1. chalcopyrite ZnSnAs2 in I-42d: DFT (r2SCAN) average static dielectric constant 15.7, mean energy ⟨ħω⟩ of the polar phonon modes 30 meV, mean energy of the phonon modes ⟨E_ph⟩ 20 meV; vs experimental value: static permittivity 15.6 (300 K)
2. CuY3GeSe7 in P6_3: DFT (r2SCAN) average static dielectric constant 16.4, mean energy ⟨ħω⟩ of the polar phonon modes 25 meV, mean energy of the phonon modes ⟨E_ph⟩ 18 meV
3. AgCsSe4 in P2_12_12_1: DFT (r2SCAN) average static dielectric constant 8.7, mean energy ⟨ħω⟩ of the polar phonon modes 10 meV, mean energy of the phonon modes ⟨E_ph⟩ 14 meV
4. SnZnCu2S4 in I-4: DFT (r2SCAN) average static dielectric constant 11.9, mean energy ⟨ħω⟩ of the polar phonon modes 36 meV, mean energy of the phonon modes ⟨E_ph⟩ 24 meV
5. HfO2 in Pca2_1: DFT (r2SCAN) average static dielectric constant 21.1, mean energy ⟨ħω⟩ of the polar phonon modes 76 meV, mean energy of the phonon modes ⟨E_ph⟩ 46 meV; vs experimental value: HfO2 (orthorhombic ferroelectric, Pca21): static permittivity 30 (approximate value, polycrystalline film)
6. CuAu-ordered Ga2AsP in P-4m2: DFT (r2SCAN) average static dielectric constant 12.3, mean energy ⟨ħω⟩ of the polar phonon modes 43 meV, mean energy of the phonon modes ⟨E_ph⟩ 27 meV
7. CdZn4Se4S in Imm2: DFT (r2SCAN) average static dielectric constant 9.5, mean energy ⟨ħω⟩ of the polar phonon modes 31 meV, mean energy of the phonon modes ⟨E_ph⟩ 20 meV
8. zircon-type ScPO4 in I41/amd: DFT (r2SCAN) average static dielectric constant 10.7, mean energy ⟨ħω⟩ of the polar phonon modes 82 meV, mean energy of the phonon modes ⟨E_ph⟩ 63 meV
9. BaGe7P12 in R-3: DFT (r2SCAN) average static dielectric constant 16.2, mean energy ⟨ħω⟩ of the polar phonon modes 15 meV, mean energy of the phonon modes ⟨E_ph⟩ 30 meV
10. NbBa3NaO6 in R-3c: DFT (r2SCAN) average static dielectric constant 22.1, mean energy ⟨ħω⟩ of the polar phonon modes 61 meV, mean energy of the phonon modes ⟨E_ph⟩ 32 meV
11. chalcopyrite GaCuS2: DFT (r2SCAN) average static dielectric constant 9.8, mean energy ⟨ħω⟩ of the polar phonon modes 41 meV, mean energy of the phonon modes ⟨E_ph⟩ 27 meV; vs experimental value: static permittivity 7.6
12. In4Cu3AgTe8 in P1: DFT (r2SCAN) average static dielectric constant 13.7, mean energy ⟨ħω⟩ of the polar phonon modes 20 meV, mean energy of the phonon modes ⟨E_ph⟩ 14 meV
13. AgCd2GaSe2S2 in Cm: DFT (r2SCAN) average static dielectric constant 10.8, mean energy ⟨ħω⟩ of the polar phonon modes 26 meV, mean energy of the phonon modes ⟨E_ph⟩ 19 meV
14. chalcopyrite CuBSe2 in I-42d: DFT (r2SCAN) average static dielectric constant 9.9, mean energy ⟨ħω⟩ of the polar phonon modes 49 meV, mean energy of the phonon modes ⟨E_ph⟩ 32 meV
15. BaSb2O6 in P-31m: DFT (r2SCAN) average static dielectric constant 9.1, mean energy ⟨ħω⟩ of the polar phonon modes 49 meV, mean energy of the phonon modes ⟨E_ph⟩ 46 meV
16. β-SrCN2 in R-3m: DFT (r2SCAN) average static dielectric constant 7.3, mean energy ⟨ħω⟩ of the polar phonon modes 47 meV, mean energy of the phonon modes ⟨E_ph⟩ 64 meV